[PBEsol on HSE06 bands + spin-orbit coupling] tetragonal GaAl2BN4 [No. 82], at 3 GPa (remark: doubtful): mobility of holes in the c direction at 300 K = 80.66 cm² V⁻¹ s⁻¹
[PBEsol on HSE06 bands + spin-orbit coupling] hexagonal ordered Si0.5Ge0.5 [No. 187]: mobility of holes in the c direction at 300 K = 2043 cm² V⁻¹ s⁻¹, hole mobility perpendicular to the strained plane at 300 K = 2043 cm² V⁻¹ s⁻¹
[PBEsol on HSE06 bands + spin-orbit coupling] tetragonal aluminum monoxycarbide [No. 115] (remark: doubtful): mobility of holes in the c direction at 300 K = 11.19 cm² V⁻¹ s⁻¹
[PBEsol on HSE06 bands + spin-orbit coupling] ZrGeC2 [P3m1] (remark: doubtful): mobility of holes in the c direction at 300 K = 3.788 cm² V⁻¹ s⁻¹